DFT results

Crystal & Space group & Case & Theory & Remark & Result \\
\hline
CsCl-type LiTl(111)/hexagonal Ru(0001) interface, lattice match 3 & - & - & r2SCAN+rVV10 & - & work of separation 2.48 J/m²; shortest interfacial contact distance 2.61 Å; CPD -1.94 eV \\
cubic ScN(100)/orthorhombic Na$_{2}$PtO$_{2}$(010) interface & - & - & r2SCAN+rVV10 & - & work of separation 1.49 J/m²; shortest interfacial contact distance 2.31 Å; interface dipole potential step ΔV 0.531 eV \\
InOCl/PtSSe heterobilayer & - & - & r2SCAN+rVV10 with HSE06 band edges & - & CBO (InOCl − PtSSe) -0.546 eV \\
PtGe on GaAs(001) & - & - & r2SCAN & - & interface energy 0.663 J/m² \\
BaTa on top of a-ZrO$_{2}$ & - & - & r2SCAN & a learned potential made the glass; this method failed a lab check: effective work function on HfO₂ & Φ$_{m}$,eff 3.50 eV \\
Fd-3m LaPt2(111) on P-3m1 PtSe2(0001) & - & - & r2SCAN+rVV10 & - & work of separation 1.61 J/m²; shortest interfacial contact distance 2.45 Å; CPD -1.54 eV \\
orthorhombic TiGe$_{2}$(111)/hexagonal Tc(0001) interface & - & - & r2SCAN+rVV10 & - & work of separation 3.37 J/m²; shortest interfacial contact distance 2.40 Å; CPD -0.278 eV \\
Ru(0001) on ZnGa2O4(001) (spinel structure) & - & - & r2SCAN+rVV10 with HSE06 band edges & - & barrier height Φ$_{Bn}$ 1.07 eV \\
hexagonal Ti$_{2}$InN(10$\bar{1}$0)/MAX-phase Ti$_{2}$AlN(10$\bar{1}$0) interface & - & - & r2SCAN+rVV10 & - & work of separation 3.84 J/m²; shortest interfacial contact distance 2.07 Å; CPD -0.115 eV \\
Pm-3m HfIr3(100) on Fm-3m TiC(100) & - & - & r2SCAN+rVV10 & - & work of separation 3.91 J/m²; shortest interfacial contact distance 2.05 Å; CPD 0.502 eV \\
In$_{0.125}$Al$_{0.625}$Ga$_{0.25}$As$_{0.625}$Sb$_{0.375}$/In$_{0.125}$Ga$_{0.875}$As$_{0.625}$Sb$_{0.375}$ interface on a (001) InP substrate & - & - & HSE06 with spin–orbit coupling & - & CBO (In$_{0.125}$Ga$_{0.875}$As$_{0.625}$Sb$_{0.375}$ − In$_{0.125}$Al$_{0.625}$Ga$_{0.25}$As$_{0.625}$Sb$_{0.375}$) -0.603 eV; VBO (In$_{0.125}$Al$_{0.625}$Ga$_{0.25}$As$_{0.625}$Sb$_{0.375}$ − In$_{0.125}$Ga$_{0.875}$As$_{0.625}$Sb$_{0.375}$) -0.281 eV; calculated band gap of In$_{0.125}$Al$_{0.625}$Ga$_{0.25}$As$_{0.625}$Sb$_{0.375}$ 1.48 eV; calculated band gap of In$_{0.125}$Ga$_{0.875}$As$_{0.625}$Sb$_{0.375}$ 0.596 eV \\
Fm-3m SnTe(111) on P21/c Ba2Bi2O5(10-1) & - & - & r2SCAN+rVV10 & - & work of separation 0.694 J/m²; shortest interfacial contact distance 2.10 Å; interface dipole potential step ΔV 2.23 eV \\
orthorhombic strontium bismuth niobate (SrBi$_{2}$Nb$_{2}$O$_{9}$) & Cmc2$_{1}$, no. 36 & - & r2SCAN & - & minimum matching area on GaN(0001) within 2% lattice mismatch 70 Å²; lattice mismatch strain with the GaN(0001) substrate at the best simple match 13.9 % \\
rock-salt hafnium nitride & - & partner: GaN(10-10), face: (1 1 1) & r2SCAN & - & W$_{ad}$ on GaN(10$\bar{1}$0) (r2SCAN) 3.41 J/m² \\
fcc Al(111)/cubic Si(111) interface & - & - & r2SCAN+rVV10 & this method failed a lab check: work of separation & work of separation 2.12 J/m² \\
Be$_{3}$Ir on top of a-Al$_{2}$O$_{3}$ & - & - & r2SCAN with HSE06 band edges & a learned potential made the glass; doubtful & barrier height Φ$_{Bp}$ 4.67 eV \\
SiC(100) [F$\bar{4}$3m] contacted by tetragonal Ta$_{4}$N$_{5}$(100) & - & - & r2SCAN+rVV10 with HSE06 band edges & this method failed a lab check: a barrier's change between two metals on one substrate & barrier height Φ$_{Bn}$ 0.789 eV; barrier height Φ$_{Bp}$ 1.43 eV \\
(130)-oriented orthorhombic CaBi$_{2}$ surface & Cmcm, no. 63 & - & r2SCAN+rVV10 & - & E$_{vac}$ − E$_{F}$ 3.7 eV \\
hexagonal Hf$_{5}$Al$_{3}$N(0001)/orthorhombic RuGa$_{2}$(001) interface & - & - & r2SCAN+rVV10 & this method failed a lab check: work of separation & work of separation 3.48 J/m² \\
Al$_{0.125}$In$_{0.875}$As/Ga$_{0.9375}$In$_{0.0625}$Sb interface on a (001) InAs$_{0.8125}$Sb$_{0.1875}$ substrate & - & - & HSE06 with spin–orbit coupling & - & CBO (Ga0.9375In0.0625Sb − Al0.125In0.875As) 0.622 eV; VBO (Al0.125In0.875As − Ga0.9375In0.0625Sb) -0.552 eV; calculated band gap of Al0.125In0.875As 0.342 eV; calculated band gap of Ga0.9375In0.0625Sb 0.412 eV \\
Sn(100) on SnO2(101) (rutile structure) & - & - & r2SCAN+rVV10 & this method failed a lab check: a work of adhesion's change between two substrates & work of separation 1.28 J/m²; work of adhesion (capped at twice the metal surface energy) 1.19 J/m²; contact angle 0 degrees \\
fcc Ni(111)/hexagonal Be(10$\bar{1}$1) interface & - & - & r2SCAN+rVV10 & - & work of separation 4.74 J/m²; shortest interfacial contact distance 2.07 Å; CPD -0.234 eV \\
film of tetragonal MgF$_{2}$(101) on hexagonal MoS$_{2}$(0001) & - & - & r2SCAN+rVV10 with HSE06 band edges & - & VBO (MgF$_{2}$ − MoS$_{2}$) -4.59 eV; CBO (MgF$_{2}$ − MoS$_{2}$) 3.59 eV \\
InSe/MoSe$_{2}$ heterobilayer & - & - & r2SCAN+rVV10 with HSE06 band edges & this method failed a lab check: barrier for holes & VBO (MoSe$_{2}$ − InSe) 0.821 eV \\